Formula & Symmetry & System & Functional & Remark & Result \\
\hline
non-crystalline Ga2O3 & - & H atom (neighbours Ga at 1.56 Å (which has 3 O); nearest O at 2.79 and 2.82 Å) at an O vacancy holding one H (charge +1; as H on metal; the missing O was bonded to 3 Ga; nearest metals Ga at 1.9 Å, Ga at 2.2 Å, Ga at 2.2 Å, Ga at 3.2 Å and Ga at 3.4 Å) & HSE06 on r2SCAN geometries & such values missed their lab check, which had only other elements; a learned potential made the glass & quadrupolar coupling C_Q(²H) 0.079 MHz; quadrupolar asymmetry parameter η_Q 0.09 \\
H interstitial close to the Ge(111)/GeO2 interface & - & 2.2 Å into the amorphous GeO2 from interface 1, bonded to 1 O at charge +1, bonded to 1 O at charge -1, Fermi level at the VBM of Ge, against H2 molecules & r2SCAN & one site in one model; not checked against measurements & defect formation energy in charge state +1 0.00 eV \\
cubic AlSb & F-43m, No. 216 & primary Al recoil, PKA coordinated by 4 Sb, 144-atom supercell, 0 K, recoil direction [-1 -0.72 0.65], 11° from the direction to a bonded neighbor, impact parameter 0.5 Å with the Sb atom 2.6 Å ahead, single trajectory, PKA energy 18.8 eV & r2SCAN molecular dynamics & - & recoil atom kinetic energy after 409.02 fs 0.17 eV; recoil atom kinetic energy after 608.68 fs 0.24 eV; recoil atom kinetic energy after 910.6 fs 0.10 eV; recoil atom kinetic energy after 1368.36 fs 0.03 eV \\
As substituting for Si at the coincidence interface of tetragonal MoSi2(110) with Ru(0001) & - & one solute atom per 1.24 nm², matched at 7:19 surface cells, rotated by 4.2°, Ru strained by 1.6% and 1.3% & r2SCAN & not checked against measurements; an idealized interface, with no sites tried inside the Ru; the conductor would break within itself first & free-surface segregation energy from a substitutional site in bulk MoSi2 (negative if bound), solute on the MoSi2 fracture surface -0.87 eV \\